First-principles data

| formula | case | functional | remark | dTS(C-H), breaking bond [Å] | ν‡ (magnitude of the imaginary frequency, fixed slab) [cm⁻¹] | net adsorbate charge at the transition state from Bader analysis [e] | ΔZPE‡ (forward) [eV] |
|---|---|---|---|---|---|---|---|
| CH3NCH* → CH2NCH* + H*, Al/Cu-terminated η2-CuAl(001), axes b < c < a | - | rev-vdW-DF2 | the barrier may be too low, as DFT didn't follow the whole path | 2.05 | 145 | -1.76 | -0.17 |
| reaction Ni(iPr-amd)2* → Ni(CH3CH(CH3)NC(CH2)NCH(CH3)CH3)(iPr-amd)* + H* on Ni/Si-terminated NiSi(111) precovered with 1.3 N(CH3)2 per nm² | 1.54 nm² cell, iPr-amd: N,N'-diisopropylacetamidinate | rev-vdW-DF2 | - | 1.76 | 803 | -2.10 | -0.17 |